Simulation summary

PET-MAD-S 1.6+D3(BJ) (machine-learned potential) run on WS2 (P63/mmc), -1.2% biaxial strain in the (0001) plane finished: lowest optical phonon at the zone centre (negative if imaginary) = 23.12 cm⁻¹
non-SCC DFTB (tight binding) run on SiO2 (Imma) finished: lowest optical phonon at the zone centre (negative if imaginary) = -80.60 cm⁻¹
MACE-MPA-0 (machine-learned potential) run on ZnAu3Mg2 (R-3m) finished: lowest optical phonon at the zone centre (negative if imaginary) = -47.18 cm⁻¹
PBEsol run on hcp Cu (P63/mmc), -1.6% biaxial strain in the (0001) plane finished: lowest optical phonon at the zone centre (negative if imaginary) = 106.7 cm⁻¹
PET-MAD-S 1.6 (machine-learned potential) run on Sn2Ge2SeTe3 (Cm) finished: lowest optical phonon at the zone centre (negative if imaginary) = 46.31 cm⁻¹
PBE run on RbCsBr2 (P-3m1) finished: lowest optical phonon at the zone centre (negative if imaginary) = 40.31 cm⁻¹, mean electronic relative permittivity = 2.499
PBEsol run on ZnHgTe2 (P3m1) finished: lowest optical phonon at the zone centre (negative if imaginary) = 24.05 cm⁻¹
PBEsol run on SnSSe, isolated sheet, +0.8% biaxial strain in its plane finished: lowest optical phonon at the zone centre (negative if imaginary) = 133.8 cm⁻¹
r2SCAN run on Al4P3As (Amm2) finished: lowest optical phonon at the zone centre (negative if imaginary) = 92.90 cm⁻¹, mean electronic relative permittivity = 7.534, long-wavelength refractive index (mean over directions) = 2.745
PBEsol run on Ge3Si (P3m1) finished: lowest optical phonon at the zone centre (negative if imaginary) = 49.37 cm⁻¹
PET-OMAD-S+D3(BJ) (machine-learned potential) run on Zn2Cd4S3Se3 (P3m1) finished: lowest optical phonon at the zone centre (negative if imaginary) = 23.93 cm⁻¹
MACE-MPA-0 (machine-learned potential) run on nantokite (CuCl), +2% uniaxial strain along [001] finished: lowest optical phonon at the zone centre (negative if imaginary) = 139.8 cm⁻¹
PBEsol run on CuAlTe2 (I-42d), +2.4% uniaxial strain along [110] finished: lowest optical phonon at the zone centre (negative if imaginary) = 54.35 cm⁻¹
MACE-MPA-0 (machine-learned potential) run on wurtzite CdTe finished: lowest optical phonon at the zone centre (negative if imaginary) = 27.42 cm⁻¹
r2SCAN run on rutile TiO2 (P42/mnm), +0.5% biaxial strain in the (001) plane finished: lowest optical phonon at the zone centre (negative if imaginary) = 67.26 cm⁻¹, mean electronic relative permittivity = 6.975, long-wavelength refractive index (mean over directions) = 2.641 [experiment: unstrained TiO2 (rutile, P42/mnm): electronic permittivity 7.33 (low temperature), refractive index 2.9 (larger of the two principal indices)]
PBEsol run on antiperovskite Ca3SnO (Pm-3m), +1.5% biaxial strain in the (001) plane, other dimensions held finished: lowest optical phonon at the zone centre (negative if imaginary) = 109.4 cm⁻¹
PET-OMat-S (machine-learned potential) run on PtS2 (Fd-3m) finished: lowest optical phonon at the zone centre (negative if imaginary) = 93.81 cm⁻¹
PET-OMat-S (machine-learned potential) run on LaScAl2O6 (I-42m) finished: lowest optical phonon at the zone centre (negative if imaginary) = -213.8 cm⁻¹
PBE run on NiAs-type AlP (P63/mmc), +0.5% biaxial strain in the (0001) plane finished: lowest optical phonon at the zone centre (negative if imaginary) = 179.3 cm⁻¹
PBEsol run on Sc2InAlO6 (R3), at 6 GPa finished: lowest optical phonon at the zone centre (negative if imaginary) = 172.0 cm⁻¹, mean electronic relative permittivity = 4.453, long-wavelength refractive index (mean over directions) = 2.110, birefringence (extraordinary less ordinary index) = -0.065
PET-OMat-S (machine-learned potential) run on InRh3Fe2 (P-3m1) finished: lowest optical phonon at the zone centre (negative if imaginary) = 115.4 cm⁻¹
PBE run on half-Heusler BiCoZr finished: lowest optical phonon at the zone centre (negative if imaginary) = 170.9 cm⁻¹
LDA run on GeSi3 (P-4m2) finished: lowest optical phonon at the zone centre (negative if imaginary) = 122.9 cm⁻¹
PET-OMat-S (machine-learned potential) run on Co10Pt5Ni (Pm) finished: lowest optical phonon at the zone centre (negative if imaginary) = 74.11 cm⁻¹